formula; symmetry; functional; result
S1 Sb2 Y3; No. 164; r²SCAN+rVV10; bulk modulus K 74 GPa
Ag2 Cs2 Te4 Zr1; No. 21; r²SCAN+rVV10; "Vzz at the Cs nucleus -3.10 ×10²¹ V/m²; Cs quadrupolar asymmetry parameter ηQ 0.33; Cs quadrupolar coupling constant CQ (absolute value) 0.257 MHz; frequency of the uppermost Cs NQR line 0.055 MHz; Vzz at the Zr nucleus 0.081 ×10²¹ V/m²; Zr quadrupolar asymmetry parameter ηQ 0.75"